Computed values

crystal  symmetry  system  theory  result
trigonal ZrCo2P2  P-3m1, #164  -  r2SCAN  softest optical mode frequency at q = 0 (negative if unstable) 171.8 1/cm
monoclinic ScGaBi2S6  Pm, #6  -  PBEsol  softest optical mode frequency at q = 0 (negative if unstable) 37.41 1/cm
ZnInGaS4  I-4  on the lattice of ZnInGaSe4  r2SCAN  softest optical mode frequency at q = 0 (negative if unstable) 91.35 1/cm; mean electronic dielectric constant ε_∞ 5.319; mean long-wavelength refractive index 2.306
L12 Fe3Ga  Pm-3m  -  PET-OMat-S (machine-learned potential)  softest optical mode frequency at q = 0 (negative if unstable) 181.1 1/cm
tetragonal Mg2ZrPt3  P4/mmm, #123  -  HSE06  softest optical mode frequency at q = 0 (negative if unstable) 70.48 1/cm
MgNb2O6  Pbcn  -  r2SCAN  softest optical mode frequency at q = 0 (negative if unstable) 75.20 1/cm; mean electronic dielectric constant ε_∞ 4.557; mean long-wavelength refractive index 2.135
tetragonal AgCu2Br4  I-4, #82  -  r2SCAN  softest optical mode frequency at q = 0 (negative if unstable) 37.37 1/cm
orthorhombic BaPb2O3  Immm, #71  -  MACE-MPA-0 (machine-learned potential)  softest optical mode frequency at q = 0 (negative if unstable) -214.4 1/cm